Calculated properties

Formula; System; Method; Remark; Ga 1s XPS binding energy shift (initial-state approximation) referenced to the mean of all Ga sites in the defect-free film [eV]; Ga 1s binding energy shift without final-state effects, relative to the same atom in the absence of the defect [eV]
amorphous In-Ga oxide (In:Ga = 1:5); "Ga atom (bonded to 4 O; to 5 O without the defect; 2.79 Å from the defect) at an O vacancy with one H 2.9 Å away (charge -1; as H on metal; the missing O was bonded to 4 Ga; the metals nearest to the vacant site are Ga at 1.4 Å, Ga at 1.5 Å, Ga at 2.4 Å, Ga at 3.5 Å and Ga at 3.8 Å)"; r2SCAN; "not checked against measurements; a learned potential made the glass; metals trap two of the electrons, and in HSE06 such forms are almost never as stable as charge +1; without the cell's charged background, about 0.2 eV higher per unit of positive charge; with the core hole its sign may differ"; -0.16; -0.10